Computed values

Crystal, Space group, Case, Theory, Remark, Result
clean C54-TiSi2(001) slab, -, "surface Ti atom (bonded to H and 7 Si, and to C and Al of the adsorbate; 0.1 Å above the adsorbate-free surface's top heavy atom) beside reacted AlMe2Cl (inserted into a surface bond), adsorbate coverage of 0.64 per nm²", r²SCAN on r²SCAN+rVV10 geometries, "the thin slab distorts; the surface is metastable, as it has a lower form; other products may be lower", "ground-state Bader charge of Ti 1.27 e; Ti Bader charge (core-hole state, incl. hole charge) 0.87 e"
anatase TiO2, I41/amd, "Al on Ti's site next to F on O's site, charge 0", DFT (r2SCAN), -, mean Bader charge per atom for 2 Ti atoms lying 3.2 Å from the defect center 2.33 e; QTAIM charge of a single O atom 3.4 Å away from the defect centre -1.17 e; mean Bader charge per atom for 2 O atoms lying 3.5 Å from the defect center -1.17 e; QTAIM charge of a single Ti atom 3.5 Å away from the defect centre 2.33 e; QTAIM charge of a single O atom 3.6 Å away from the defect centre -1.17 e; QTAIM charge of a single O atom 4.4 Å away from the defect centre -1.15 e
bare TiN (100) substrate, -, "surface Ti atom (bonded to 5 N, and to Ru of the adsorbate; 0.1 Å above the adsorbate-free surface's top heavy atom) beside the adsorbed product of the step Ru(dmbd)(CO)3 → Ru(dmbd)(CO)2* + CO* (dmbd = 2,3-dimethylbutadiene), adsorbate coverage of 0.86 per nm²", r²SCAN on r²SCAN+rVV10 geometries, the product may have lower forms, "ground-state Bader charge of Ti 1.84 e; Ti Bader charge (core-hole state, incl. hole charge) 1.46 e"
monoclinic HfO2(001) between TiN(111) electrodes, -, "Ti atom (bonded to 3 N at 2.02 to 2.08 Å, 1 O at 2.18 Å and 1 Hf at 2.87 Å; in the electrode's outer plane) in a stack", DFT (r2SCAN), one small model of the interface, ground-state Bader charge of Ti 1.17 e